{"compound": "β-Li2BeSiO4", "system": "n-type carriers", "method": "r2SCAN+SOC", "Seebeck coefficient at 600 K (doping 1e+18 per cm³) [μV/K]": -510, "Seebeck coefficient at 600 K (doping 1e+19 per cm³) [μV/K]": -314, "Seebeck coefficient at 600 K (doping 1e+20 per cm³) [μV/K]": -137}
{"compound": "NbNiAs", "space_group": "Pnma", "system": "electrons", "method": "HSE06+SOC", "Seebeck coefficient at 600 K (doping 1e+18 per cm³) [μV/K]": 9, "Seebeck coefficient at 600 K (doping 1e+19 per cm³) [μV/K]": 9, "Seebeck coefficient at 600 K (doping 1e+20 per cm³) [μV/K]": 1, "Seebeck coefficient at 600 K (doping 1e+21 per cm³) [μV/K]": -54}